Relaxed structures from a DFT study of these cases:
- trimethylgallium adsorbed on a full inhibitor layer of (dimethylamino)trimethylsilane (bound by SiMe3(NMe2) + H* → SiC3H9* + C2H7N; 2.5 per nm²) on amorphous HfO2 with 6.7 OH per nm²
- the reaction O-H* + GaMe3 → O-GaMe2* + CH4 (GaMe3 = trimethylgallium) at a full inhibitor layer of (dimethylamino)trimethylsilane (bound by SiMe3(NMe2) + H* → SiC3H9* + C2H7N; 2.5 per nm²) on amorphous HfO2 with 6.7 OH per nm²
- the reaction O-[C3H9Si]* + GaMe3 → O-GaMe2* + [C3H9Si]Me (GaMe3 = trimethylgallium) at a full inhibitor layer of (dimethylamino)trimethylsilane (bound by SiMe3(NMe2) + H* → SiC3H9* + C2H7N; 2.5 per nm²) on amorphous HfO2 with 6.7 OH per nm²
- trimethylgallium adsorbed on a full inhibitor layer of (dimethylamino)trimethylsilane (bound by SiMe3(NMe2) + H* → SiC3H9* + C2H7N; 2.5 per nm²), less one molecule per cell, on amorphous HfO2 with 6.7 OH per nm²
- the reaction O-H* + GaMe3 → O-GaMe2* + CH4 (GaMe3 = trimethylgallium) at a full inhibitor layer of (dimethylamino)trimethylsilane (bound by SiMe3(NMe2) + H* → SiC3H9* + C2H7N; 2.5 per nm²), less one molecule per cell, on amorphous HfO2 with 6.7 OH per nm²
- the reaction O-[C3H9Si]* + GaMe3 → O-GaMe2* + [C3H9Si]Me (GaMe3 = trimethylgallium) at a full inhibitor layer of (dimethylamino)trimethylsilane (bound by SiMe3(NMe2) + H* → SiC3H9* + C2H7N; 2.5 per nm²), less one molecule per cell, on amorphous HfO2 with 6.7 OH per nm²

They can include metastable forms and reference structures, such as a clean host or a free molecule. Learned potentials proposed many of the starting structures, and made any amorphous part.

A slab (C12GaH47Hf28O63Si3), relaxed in r2SCAN+rVV10 with the first 49 atoms held:
154
Lattice="11.0452 0 0 -0.3012 10.8186 0 0 0 30" pbc="T T F"
H 3.936 6.808 6
O 4.147 7.473 6.655
H 0.503 1.544 7.021
H 2.618 3.776 7.005
O 1.034 0.885 7.479
O 1.971 3.436 7.627
H 6.892 8.544 7.691
O 1.544 9.102 7.87
O 9.528 8.735 8.066
Hf 3.057 7.979 8.209
H 4.377 10.627 8.22
O 2.018 6.307 8.3
O 4.565 9.685 8.312
O 6.901 8.257 8.61
Hf -0.088 9.996 8.559
O 10.165 4.413 8.75
Hf 2.333 1.742 8.914
O 4.261 1.958 8.916
Hf 1.026 4.792 8.981
H 6.879 6.044 8.958
O 9.872 0.572 9.287
O 6.962 5.309 9.578
O 7.571 2.533 9.751
Hf 8.725 8.243 9.782
O 1.72 0.124 9.932
Hf 5.617 9.168 10.042
O 1.548 3.061 10.13
Hf 8.717 4.309 10.109
O 3.958 7.954 10.117
Hf 5.618 2.347 10.356
O 9.403 6.454 10.389
O 10.53 9.066 10.431
O 5.564 0.263 10.567
Hf 8.797 1.012 10.78
O 7.66 9.826 10.836
O 0.983 5.385 10.872
O 5.046 4.194 10.951
O 6.887 7.56 10.973
O 9.74 2.813 11.216
Hf 6.206 5.764 11.69
O 1.466 8.172 11.661
Hf 0.733 10.249 11.7
Hf -0.152 6.857 11.828
Hf 0.517 3.438 11.92
O 7.726 4.499 11.956
O 4.279 2.079 12.061
O 6.846 1.814 12.203
Hf 3.387 7.977 12.179
O 5.192 9.052 12.168
O 9.971 0.176 12.26
O 4.164 6.121 12.345
O 0.991 1.488 12.351
Hf 5.183 0.314 12.64
O 10.293 5.045 12.598
O 2.788 10.205 12.567
Hf 4.033 3.964 12.813
O 9.394 8.104 12.78
Hf 7.363 8.691 12.75
O 2.066 3.971 13.164
O 6.725 6.886 13.464
O 6.706 10.463 13.492
Hf 7.493 3.138 13.588
O 5.806 4.298 13.585
O 0.454 9.892 13.749
O 0.387 6.903 13.921
Hf 10.781 1.062 13.997
O -0.066 3.153 14.221
O 2.975 8.131 14.241
O 8.851 1.728 14.311
O 4.502 0.045 14.546
Hf 10.235 5.148 14.579
Hf 10.101 8.594 14.717
Hf 2.277 10.115 14.747
O 8.297 4.675 14.827
O 7.921 8.75 14.847
O 6.49 1.876 14.935
O 3.869 2.807 14.925
H 5.769 4.852 14.913
O 1.552 1.238 15.079
Hf 1.871 3.339 15.14
O 3.235 5.226 15.081
Hf 7.877 0.148 15.171
Hf 7.434 6.65 15.372
Hf 1.942 6.78 15.354
O 9.59 10.51 15.362
O 9.467 6.829 15.569
O 0.776 5.056 15.794
O 5.871 5.291 15.838
Hf 4.87 1.445 15.971
O 0.99 8.637 15.969
O 3.109 10.809 16.67
O 6.652 0.221 16.873
Hf 4.21 4.845 16.897
O 6.775 7.467 17.033
O 2.984 6.588 17.15
O 2.526 3.545 17.208
H 10.679 2.588 17.32
H 2.83 0.036 17.437
O 5.126 2.941 17.459
H 10.287 0.099 17.649
H 0.881 0.665 17.553
H 6.165 6.988 17.609
H 5.977 3.05 17.896
H 10.432 4.263 17.866
H 10.732 6.492 17.941
H 8.201 2.372 18.02
H 2.982 7.126 17.95
H 9.372 7.592 18.009
Ga 0.583 8.92 18.002
C 10.855 3.294 18.135
C -0.072 10.787 18.083
C 10.384 7.431 18.373
H 3.209 8.902 18.416
H 8.66 9.574 18.423
Si 6.97 0.227 18.52
Si 1.601 3.486 18.606
O 5.012 5.554 18.573
C 7.824 1.854 18.907
H 7.243 8.693 18.93
H 10.305 2.916 18.996
C 2.306 8.776 19.018
C 7.758 9.644 19.027
H 0.185 0.278 19.131
H 7.906 4.73 19.074
H 1.288 5.896 19.138
H 4.702 0.976 19.216
H 2.389 1.164 19.201
H 7.975 6.464 19.327
H 4.562 10.042 19.367
C 5.387 0.17 19.482
H 7.174 2.542 19.454
H 10.332 7.299 19.459
H 8.685 1.674 19.554
C 1.75 5.039 19.621
H 2.382 7.843 19.586
C 2.248 2.121 19.697
C 7.613 5.53 19.758
H 2.328 9.575 19.766
H 2.783 5.289 19.865
Si 5.769 5.582 20.032
H 3.204 2.426 20.127
H 8.073 9.783 20.064
H 5.538 8.032 20.366
H 5.624 0.289 20.545
H 1.557 1.953 20.529
H 5.335 3.164 20.529
H 1.22 4.87 20.564
H 8.151 5.369 20.697
C 5.306 7.139 20.95
C 5.246 4.11 21.067
H 4.239 7.166 21.183
H 4.212 4.2 21.407
H 5.856 7.21 21.892
H 5.878 4.04 21.958

A slab (C12GaH47Hf28O63Si3), relaxed in r2SCAN+rVV10 with the first 49 atoms held:
154
Lattice="11.0452 0 0 -0.3012 10.8186 0 0 0 30" pbc="T T F"
H 3.936 6.808 6
O 4.147 7.473 6.655
H 0.503 1.544 7.021
H 2.618 3.776 7.005
O 1.034 0.885 7.479
O 1.971 3.436 7.627
H 6.892 8.544 7.691
O 1.544 9.102 7.87
O 9.528 8.735 8.066
Hf 3.057 7.979 8.209
H 4.377 10.627 8.22
O 2.018 6.307 8.3
O 4.565 9.685 8.312
O 6.901 8.257 8.61
Hf -0.088 9.996 8.559
O 10.165 4.413 8.75
Hf 2.333 1.742 8.914
O 4.261 1.958 8.916
Hf 1.026 4.792 8.981
H 6.879 6.044 8.958
O 9.872 0.572 9.287
O 6.962 5.309 9.578
O 7.571 2.533 9.751
Hf 8.725 8.243 9.782
O 1.72 0.124 9.932
Hf 5.617 9.168 10.042
O 1.548 3.061 10.13
Hf 8.717 4.309 10.109
O 3.958 7.954 10.117
Hf 5.618 2.347 10.356
O 9.403 6.454 10.389
O 10.53 9.066 10.431
O 5.564 0.263 10.567
Hf 8.797 1.012 10.78
O 7.66 9.826 10.836
O 0.983 5.385 10.872
O 5.046 4.194 10.951
O 6.887 7.56 10.973
O 9.74 2.813 11.216
Hf 6.206 5.764 11.69
O 1.466 8.172 11.661
Hf 0.733 10.249 11.7
Hf -0.152 6.857 11.828
Hf 0.517 3.438 11.92
O 7.726 4.499 11.956
O 4.279 2.079 12.061
O 6.846 1.814 12.203
Hf 3.387 7.977 12.179
O 5.192 9.052 12.168
O 9.97 0.174 12.259
O 0.99 1.487 12.348
O 4.162 6.12 12.343
Hf 5.182 0.313 12.64
O 10.294 5.045 12.596
O 2.789 10.205 12.565
Hf 4.032 3.967 12.808
O 9.392 8.103 12.779
Hf 7.361 8.69 12.751
O 2.068 3.963 13.167
O 6.724 6.883 13.463
O 6.704 10.461 13.495
Hf 7.49 3.137 13.591
O 5.803 4.293 13.584
O 0.454 9.89 13.746
O 0.387 6.905 13.919
Hf 10.779 1.062 13.994
O -0.068 3.152 14.222
O 2.975 8.133 14.24
O 8.851 1.727 14.309
O 4.499 0.053 14.546
Hf 10.233 5.147 14.576
Hf 10.101 8.591 14.715
Hf 2.275 10.12 14.746
O 8.294 4.675 14.825
O 7.92 8.745 14.847
O 6.493 1.874 14.944
H 5.763 4.856 14.909
O 3.87 2.815 14.959
O 1.555 1.237 15.07
Hf 1.867 3.341 15.145
O 3.229 5.228 15.077
Hf 7.879 0.144 15.173
Hf 7.434 6.648 15.374
Hf 1.942 6.783 15.353
O 9.59 10.507 15.354
O 9.467 6.827 15.568
O 0.773 5.061 15.788
O 5.866 5.293 15.833
Hf 4.874 1.441 15.979
O 0.988 8.641 15.969
O 3.108 10.808 16.669
O 6.67 0.202 16.88
Hf 4.205 4.837 16.892
O 6.782 7.457 17.042
O 2.99 6.588 17.147
O 2.492 3.565 17.217
H 2.839 0.026 17.444
H 0.844 0.694 17.509
H 10.588 2.605 17.471
O 5.096 2.932 17.475
H 10.266 0.076 17.619
H 6.172 6.973 17.614
H 10.451 4.346 17.814
H 2.994 7.127 17.946
H 7.864 2.552 18.041
H 5.893 3.023 18.006
H 10.668 6.535 17.953
H 9.343 7.68 18.008
Ga 0.584 8.944 17.991
C -0.088 10.808 18.055
C 10.821 3.392 18.191
C 10.35 7.489 18.376
H 3.213 8.908 18.407
Si 6.947 0.246 18.534
Si 1.579 3.537 18.623
O 5.02 5.542 18.565
H 8.691 9.684 18.788
C 7.882 1.837 18.871
H 7.24 8.696 18.857
H 8.932 1.59 19.027
C 2.307 8.792 19.007
H 0.162 0.316 19.098
H 4.63 1.015 19.112
H 10.264 3.166 19.103
H 7.926 4.722 19.145
H 2.292 1.195 19.217
H 1.279 5.946 19.163
C 7.665 9.653 19.153
H 7.965 6.469 19.313
C 5.331 0.25 19.446
H 4.532 10.103 19.382
H 10.291 7.368 19.462
C 1.768 5.093 19.629
H 2.373 7.861 19.578
C 2.208 2.16 19.711
H 7.538 2.35 19.773
H 2.808 5.352 19.832
C 7.61 5.551 19.783
H 2.333 9.593 19.752
Si 5.763 5.574 20.031
H 3.19 2.429 20.104
H 7.706 9.707 20.246
H 5.465 8.014 20.359
H 5.534 0.442 20.505
H 5.394 3.141 20.501
H 1.54 2.027 20.566
H 1.278 4.923 20.594
H 8.133 5.445 20.738
C 5.258 7.118 20.949
C 5.261 4.079 21.045
H 4.191 7.119 21.186
H 4.217 4.132 21.361
H 5.874 4.022 21.949
H 5.809 7.208 21.89

A slab (C9H38Hf28O63Si3), relaxed in r2SCAN+rVV10 with the first 49 atoms held:
141
Lattice="11.0452 0 0 -0.3012 10.8186 0 0 0 30" pbc="T T F"
H 3.936 6.808 6
O 4.147 7.473 6.655
H 0.503 1.544 7.021
H 2.618 3.776 7.005
O 1.034 0.885 7.479
O 1.971 3.436 7.627
H 6.892 8.544 7.691
O 1.544 9.102 7.87
O 9.528 8.735 8.066
Hf 3.057 7.979 8.209
H 4.377 10.627 8.22
O 2.018 6.307 8.3
O 4.565 9.685 8.312
O 6.901 8.257 8.61
Hf -0.088 9.996 8.559
O 10.165 4.413 8.75
Hf 2.333 1.742 8.914
O 4.261 1.958 8.916
Hf 1.026 4.792 8.981
H 6.879 6.044 8.958
O 9.872 0.572 9.287
O 6.962 5.309 9.578
O 7.571 2.533 9.751
Hf 8.725 8.243 9.782
O 1.72 0.124 9.932
Hf 5.617 9.168 10.042
O 1.548 3.061 10.13
Hf 8.717 4.309 10.109
O 3.958 7.954 10.117
Hf 5.618 2.347 10.356
O 9.403 6.454 10.389
O 10.53 9.066 10.431
O 5.564 0.263 10.567
Hf 8.797 1.012 10.78
O 7.66 9.826 10.836
O 0.983 5.385 10.872
O 5.046 4.194 10.951
O 6.887 7.56 10.973
O 9.74 2.813 11.216
Hf 6.206 5.764 11.69
O 1.466 8.172 11.661
Hf 0.733 10.249 11.7
Hf -0.152 6.857 11.828
Hf 0.517 3.438 11.92
O 7.726 4.499 11.956
O 4.279 2.079 12.061
O 6.846 1.814 12.203
Hf 3.387 7.977 12.179
O 5.192 9.052 12.168
O 9.965 0.182 12.262
O 4.173 6.123 12.345
O 0.995 1.493 12.351
Hf 5.174 0.303 12.643
O 10.287 5.045 12.597
O 2.786 10.196 12.569
Hf 4.037 3.956 12.809
O 9.403 8.103 12.799
Hf 7.378 8.693 12.754
O 2.068 4.005 13.154
O 6.739 6.89 13.47
O 6.708 10.462 13.493
Hf 7.489 3.145 13.581
O 5.808 4.311 13.589
O 0.441 9.914 13.734
O 0.384 6.884 13.921
Hf 10.779 1.07 13.994
O -0.065 3.162 14.207
O 2.996 8.108 14.244
O 8.851 1.74 14.309
O 4.499 0.02 14.556
Hf 10.237 5.16 14.582
O 3.862 2.801 14.849
O 8.295 4.695 14.831
Hf 10.137 8.611 14.753
Hf 2.249 10.084 14.759
O 6.485 1.885 14.939
H 5.76 4.869 14.924
O 7.932 8.761 14.863
O 1.544 1.241 15.085
Hf 1.863 3.346 15.11
O 3.212 5.234 15.132
Hf 7.889 0.152 15.168
Hf 7.447 6.663 15.376
Hf 1.899 6.829 15.38
O 9.609 10.534 15.396
O 9.483 6.842 15.624
O 0.761 5.045 15.817
Hf 4.843 1.456 15.93
O 5.857 5.306 15.851
O 0.988 8.646 15.87
O 3.378 0.006 16.685
O 6.653 0.216 16.849
Hf 4.182 4.864 16.894
O 6.778 7.468 17.047
O 2.542 3.456 17.168
O 2.928 6.6 17.212
H -0.039 1.684 17.257
H 2.743 0.164 17.389
O 5.11 2.96 17.446
H 10.371 3.34 17.431
H 6.14 6.992 17.597
H 6.014 3.05 17.768
C 10.942 2.55 17.924
H 8.331 8.791 17.939
H 3.038 7.138 17.999
H 9.125 10.375 18.133
H 7.64 4.168 18.157
Si 6.677 10.586 18.427
Si 1.585 3.122 18.49
C 8.328 9.723 18.505
O 5.001 5.662 18.554
H 5.087 8.687 18.594
H 8.238 5.716 18.712
H 10.371 2.234 18.803
H 4.308 10.24 18.912
H 7.935 1.979 19.01
C 7.708 4.815 19.037
H 0.945 5.452 18.951
C 5.212 9.651 19.089
H 1.943 0.757 19.217
H 3.452 1.685 19.306
C 7.183 1.319 19.448
C 2.373 1.731 19.472
C 1.441 4.664 19.522
H 8.568 9.489 19.547
H 6.257 1.881 19.57
H 8.334 4.306 19.774
H 2.422 5.034 19.832
Si 6.056 5.34 19.769
H 6.894 7.632 20.2
H 5.303 9.487 20.164
H 4.822 3.245 20.346
H 0.855 4.475 20.425
H 7.532 1.058 20.452
H 2.213 1.87 20.544
C 6.4 6.86 20.793
C 5.283 4.064 20.9
H 5.485 7.283 21.213
H 4.496 4.539 21.492
H 6.007 3.636 21.597
H 7.062 6.602 21.625

A slab (C12GaH47Hf28O63Si3), relaxed in r2SCAN+rVV10 with the first 49 atoms held:
154
Lattice="11.0452 0 0 -0.3012 10.8186 0 0 0 30" pbc="T T F"
H 3.936 6.808 6
O 4.147 7.473 6.655
H 0.503 1.544 7.021
H 2.618 3.776 7.005
O 1.034 0.885 7.479
O 1.971 3.436 7.627
H 6.892 8.544 7.691
O 1.544 9.102 7.87
O 9.528 8.735 8.066
Hf 3.057 7.979 8.209
H 4.377 10.627 8.22
O 2.018 6.307 8.3
O 4.565 9.685 8.312
O 6.901 8.257 8.61
Hf -0.088 9.996 8.559
O 10.165 4.413 8.75
Hf 2.333 1.742 8.914
O 4.261 1.958 8.916
Hf 1.026 4.792 8.981
H 6.879 6.044 8.958
O 9.872 0.572 9.287
O 6.962 5.309 9.578
O 7.571 2.533 9.751
Hf 8.725 8.243 9.782
O 1.72 0.124 9.932
Hf 5.617 9.168 10.042
O 1.548 3.061 10.13
Hf 8.717 4.309 10.109
O 3.958 7.954 10.117
Hf 5.618 2.347 10.356
O 9.403 6.454 10.389
O 10.53 9.066 10.431
O 5.564 0.263 10.567
Hf 8.797 1.012 10.78
O 7.66 9.826 10.836
O 0.983 5.385 10.872
O 5.046 4.194 10.951
O 6.887 7.56 10.973
O 9.74 2.813 11.216
Hf 6.206 5.764 11.69
O 1.466 8.172 11.661
Hf 0.733 10.249 11.7
Hf -0.152 6.857 11.828
Hf 0.517 3.438 11.92
O 7.726 4.499 11.956
O 4.279 2.079 12.061
O 6.846 1.814 12.203
Hf 3.387 7.977 12.179
O 5.192 9.052 12.168
O 9.979 0.169 12.261
O 1.005 1.486 12.361
O 4.163 6.129 12.354
Hf 5.189 0.318 12.641
O 10.28 5.042 12.594
O 2.788 10.208 12.576
Hf 7.37 8.7 12.747
Hf 4.034 3.947 12.829
O 9.398 8.107 12.783
O 2.054 4.026 13.163
O 6.736 6.896 13.467
O 6.711 10.468 13.493
Hf 7.472 3.157 13.591
O 5.8 4.321 13.608
O 0.466 9.875 13.763
O 0.364 6.889 13.913
Hf 10.775 1.055 13.998
O -0.071 3.138 14.191
O 2.998 8.135 14.236
O 8.844 1.732 14.31
O 4.518 0.042 14.549
Hf 10.217 5.142 14.575
Hf 10.109 8.588 14.729
Hf 2.305 10.098 14.738
O 3.819 2.721 14.755
O 7.941 8.765 14.838
O 6.475 1.899 14.935
O 8.273 4.682 14.851
H 5.668 4.94 15.022
O 1.526 1.22 15.112
Hf 1.87 3.3 15.11
O 3.289 5.189 15.101
Hf 7.889 0.153 15.172
Hf 1.977 6.705 15.265
Hf 7.414 6.677 15.377
O 9.61 10.518 15.389
O 9.456 6.83 15.591
O 0.772 5.001 15.758
Hf 4.842 1.508 15.939
O 5.783 5.422 15.903
O 0.989 8.548 15.991
O 3.12 10.804 16.652
O 6.682 0.282 16.866
Hf 4.077 5.073 17.02
O 6.775 7.613 16.996
O 2.577 3.527 17.177
O 2.699 6.688 17.179
O 5.093 3.107 17.354
H 2.534 10.802 17.415
H 0.242 1.559 17.539
H 6.023 3.267 17.557
H 6.126 7.207 17.585
H 10.605 3.183 17.762
H 7.628 4.119 17.841
H 8.408 8.926 17.81
H 10.698 5.864 17.948
Ga 1.269 7.899 17.879
H 9.278 10.475 17.959
H 9.841 7.395 18.086
C 0.183 2.411 18.226
H 8.278 5.714 18.175
C 10.734 6.854 18.397
C 8.488 9.849 18.384
Si 6.854 10.743 18.431
Si 1.879 3.078 18.628
C 7.814 4.84 18.641
O 5.076 5.76 18.611
H 5.124 8.976 18.766
H 1.216 10.26 18.753
H 3.432 1.104 18.868
H 8.27 2.091 18.852
H 10.715 2.073 19.13
C 1.776 9.368 19.055
H 2.838 9.588 19.091
C 7.471 1.522 19.331
H 8.568 4.404 19.302
C 5.478 9.857 19.303
H 6.585 2.154 19.384
H 1.3 5.396 19.369
H 8.794 9.587 19.402
H 4.642 10.549 19.426
C 2.946 1.83 19.515
H 10.694 6.757 19.486
Si 6.336 5.457 19.626
C 1.855 4.549 19.763
H 7.295 7.734 19.769
H 3.737 2.366 20.041
H 2.88 4.88 19.966
H 1.446 9.126 20.066
H 2.371 1.271 20.259
H 5.786 9.552 20.304
H 7.784 1.319 20.36
H 3.661 7.246 20.447
C 6.953 6.989 20.488
H 5.399 3.33 20.585
H 1.418 4.27 20.726
C 5.784 4.275 20.965
H 7.808 6.718 21.116
H 6.196 7.441 21.129
C 3.335 7.495 21.456
H 6.613 4.045 21.639
H 4.993 4.74 21.56
H 2.274 7.271 21.56
H 3.502 8.555 21.636
H 3.899 6.909 22.179

A slab (C11GaH43Hf28O63Si3), relaxed in r2SCAN+rVV10 with the first 49 atoms held:
149
Lattice="11.0452 0 0 -0.3012 10.8186 0 0 0 30" pbc="T T F"
H 3.936 6.808 6
O 4.147 7.473 6.655
H 0.503 1.544 7.021
H 2.618 3.776 7.005
O 1.034 0.885 7.479
O 1.971 3.436 7.627
H 6.892 8.544 7.691
O 1.544 9.102 7.87
O 9.528 8.735 8.066
Hf 3.057 7.979 8.209
H 4.377 10.627 8.22
O 2.018 6.307 8.3
O 4.565 9.685 8.312
O 6.901 8.257 8.61
Hf -0.088 9.996 8.559
O 10.165 4.413 8.75
Hf 2.333 1.742 8.914
O 4.261 1.958 8.916
Hf 1.026 4.792 8.981
H 6.879 6.044 8.958
O 9.872 0.572 9.287
O 6.962 5.309 9.578
O 7.571 2.533 9.751
Hf 8.725 8.243 9.782
O 1.72 0.124 9.932
Hf 5.617 9.168 10.042
O 1.548 3.061 10.13
Hf 8.717 4.309 10.109
O 3.958 7.954 10.117
Hf 5.618 2.347 10.356
O 9.403 6.454 10.389
O 10.53 9.066 10.431
O 5.564 0.263 10.567
Hf 8.797 1.012 10.78
O 7.66 9.826 10.836
O 0.983 5.385 10.872
O 5.046 4.194 10.951
O 6.887 7.56 10.973
O 9.74 2.813 11.216
Hf 6.206 5.764 11.69
O 1.466 8.172 11.661
Hf 0.733 10.249 11.7
Hf -0.152 6.857 11.828
Hf 0.517 3.438 11.92
O 7.726 4.499 11.956
O 4.279 2.079 12.061
O 6.846 1.814 12.203
Hf 3.387 7.977 12.179
O 5.192 9.052 12.168
O 9.979 0.171 12.259
O 1.007 1.484 12.358
O 4.163 6.129 12.355
Hf 5.196 0.321 12.646
O 10.274 5.04 12.59
O 2.788 10.211 12.581
Hf 4.035 3.947 12.83
O 9.396 8.109 12.792
Hf 7.368 8.685 12.752
O 2.052 4.029 13.155
O 6.74 6.886 13.471
O 6.725 10.462 13.486
Hf 7.465 3.163 13.59
O 5.796 4.325 13.623
O 0.465 9.872 13.759
O 0.373 6.879 13.904
Hf 10.772 1.054 13.992
O -0.07 3.135 14.18
O 2.998 8.13 14.238
O 8.843 1.742 14.322
O 4.534 0.012 14.557
Hf 10.221 5.137 14.57
O 3.809 2.702 14.725
Hf 10.115 8.589 14.732
Hf 2.306 10.096 14.732
O 6.462 1.88 14.901
O 8.271 4.686 14.87
O 7.92 8.748 14.868
H 5.635 5.003 15.045
O 1.523 1.214 15.1
Hf 1.869 3.297 15.099
O 3.274 5.165 15.101
Hf 7.882 0.158 15.167
Hf 1.979 6.693 15.258
Hf 7.446 6.675 15.399
O 9.601 10.513 15.375
O 9.484 6.825 15.577
O 0.767 4.986 15.761
Hf 4.833 1.514 15.923
O 5.753 5.493 15.919
O 0.979 8.552 15.984
O 3.401 0.019 16.651
O 6.686 0.312 16.87
Hf 4.064 5.069 17.039
O 2.601 3.492 17.171
O 2.672 6.677 17.17
O 6.988 7.458 17.158
O 5.148 3.137 17.275
H 2.772 0.097 17.373
H 0.468 1.275 17.445
H 6.079 3.328 17.439
H 10.669 2.817 17.635
H 6.396 7.007 17.77
H 10.641 5.889 17.933
Ga 1.237 7.898 17.873
H 9.343 10.549 17.876
H 8.391 9.046 17.957
C 0.305 2.113 18.129
H 9.784 7.416 18.119
Si 7.233 0.127 18.438
C 10.687 6.873 18.398
C 8.549 10.026 18.413
H 8.132 2.449 18.518
Si 1.892 2.975 18.596
O 4.863 5.624 18.76
H 5.353 9.127 18.863
H 2.954 9.524 18.91
H 1.301 10.197 18.941
H 3.395 0.975 19.006
H 10.835 1.734 19.016
H 1.44 5.352 19.141
C 1.904 9.291 19.064
C 7.496 1.833 19.162
H 6.547 2.352 19.311
H 8.895 9.863 19.439
C 5.667 10.013 19.421
C 3.087 1.883 19.519
H 10.683 6.755 19.484
H 4.785 10.62 19.633
H 3.989 2.462 19.726
C 1.582 4.435 19.709
H 7.179 7.545 19.785
H 7.756 5.89 19.883
H 7.99 1.769 20.136
H 1.773 8.965 20.098
H 0.685 4.285 20.316
Si 5.314 5.943 20.309
C 7.061 6.607 20.33
H 2.422 4.584 20.389
H 6.076 9.684 20.379
H 2.656 1.58 20.478
H 4.071 8.089 20.533
H 5.987 3.628 20.97
H 3.112 6.735 21.125
C 4.122 7.151 21.086
C 5.308 4.391 21.356
H 7.382 6.776 21.362
H 4.318 3.944 21.456
H 4.425 7.384 22.111
H 5.649 4.646 22.364

A slab (C9H38Hf28O63Si3), relaxed in r2SCAN+rVV10 with the first 49 atoms held:
141
Lattice="11.0452 0 0 -0.3012 10.8186 0 0 0 30" pbc="T T F"
H 3.936 6.808 6
O 4.147 7.473 6.655
H 0.503 1.544 7.021
H 2.618 3.776 7.005
O 1.034 0.885 7.479
O 1.971 3.436 7.627
H 6.892 8.544 7.691
O 1.544 9.102 7.87
O 9.528 8.735 8.066
Hf 3.057 7.979 8.209
H 4.377 10.627 8.22
O 2.018 6.307 8.3
O 4.565 9.685 8.312
O 6.901 8.257 8.61
Hf -0.088 9.996 8.559
O 10.165 4.413 8.75
Hf 2.333 1.742 8.914
O 4.261 1.958 8.916
Hf 1.026 4.792 8.981
H 6.879 6.044 8.958
O 9.872 0.572 9.287
O 6.962 5.309 9.578
O 7.571 2.533 9.751
Hf 8.725 8.243 9.782
O 1.72 0.124 9.932
Hf 5.617 9.168 10.042
O 1.548 3.061 10.13
Hf 8.717 4.309 10.109
O 3.958 7.954 10.117
Hf 5.618 2.347 10.356
O 9.403 6.454 10.389
O 10.53 9.066 10.431
O 5.564 0.263 10.567
Hf 8.797 1.012 10.78
O 7.66 9.826 10.836
O 0.983 5.385 10.872
O 5.046 4.194 10.951
O 6.887 7.56 10.973
O 9.74 2.813 11.216
Hf 6.206 5.764 11.69
O 1.466 8.172 11.661
Hf 0.733 10.249 11.7
Hf -0.152 6.857 11.828
Hf 0.517 3.438 11.92
O 7.726 4.499 11.956
O 4.279 2.079 12.061
O 6.846 1.814 12.203
Hf 3.387 7.977 12.179
O 5.192 9.052 12.168
O 9.964 0.184 12.263
O 0.996 1.493 12.348
O 4.172 6.122 12.346
Hf 5.181 0.307 12.646
O 10.283 5.043 12.592
O 2.785 10.196 12.571
Hf 4.038 3.955 12.81
O 9.401 8.105 12.805
Hf 7.375 8.683 12.758
O 2.067 4.015 13.151
O 6.74 6.884 13.475
O 6.717 10.459 13.487
Hf 7.48 3.151 13.581
O 5.803 4.319 13.6
O 0.44 9.911 13.73
O 0.387 6.877 13.914
Hf 10.778 1.069 13.99
O -0.065 3.159 14.198
O 2.994 8.101 14.244
O 8.849 1.749 14.318
O 4.506 0.001 14.559
Hf 10.234 5.157 14.576
O 3.852 2.786 14.826
O 8.289 4.701 14.842
Hf 10.138 8.611 14.753
Hf 2.25 10.079 14.756
O 6.466 1.875 14.906
O 7.916 8.752 14.884
H 5.73 4.906 14.954
O 1.546 1.233 15.075
Hf 1.862 3.343 15.103
Hf 7.888 0.158 15.161
O 3.203 5.223 15.153
Hf 7.46 6.661 15.397
Hf 1.895 6.821 15.375
O 9.606 10.531 15.385
O 9.496 6.839 15.614
O 0.751 5.035 15.815
Hf 4.836 1.458 15.92
O 5.829 5.347 15.874
O 0.983 8.642 15.866
O 3.38 0.001 16.687
O 6.672 0.267 16.852
Hf 4.163 4.868 16.931
H 10.401 3.003 17.241
O 2.534 3.443 17.164
O 2.908 6.612 17.216
O 6.917 7.373 17.16
H 0.135 1.408 17.261
H 2.736 0.164 17.381
O 5.111 2.965 17.412
H 6.335 6.867 17.74
C -0.043 2.316 17.844
H 5.988 3.075 17.793
H 2.941 7.138 18.017
H 8.352 8.907 17.998
H 9.22 10.463 18.018
Si 6.781 10.758 18.436
Si 1.542 3.094 18.456
C 8.422 9.881 18.488
H 5.252 8.862 18.603
H 10.396 2.034 18.712
H 0.645 5.37 18.709
O 4.882 5.537 18.67
H 7.861 2.288 18.787
C 5.401 9.771 19.188
H 4.468 10.341 19.18
H 2.257 0.837 19.275
C 7.256 1.569 19.35
C 1.167 4.671 19.366
H 8.713 9.711 19.529
C 2.426 1.877 19.572
H 6.284 2.018 19.564
H 3.503 2.057 19.573
H 2.084 5.154 19.709
H 7.031 7.447 19.906
H 0.541 4.484 20.242
H 7.595 5.801 20.159
H 3.711 7.942 20.203
H 5.616 9.491 20.222
H 7.756 1.415 20.31
Si 5.125 5.868 20.255
C 6.854 6.537 20.482
H 2.071 1.965 20.602
C 3.852 7.098 20.88
H 5.686 3.563 21.019
H 2.881 6.628 21.046
H 3.952 3.87 21.162
C 4.941 4.317 21.282
H 7.046 6.761 21.535
H 4.173 7.515 21.839
H 5.07 4.548 22.343
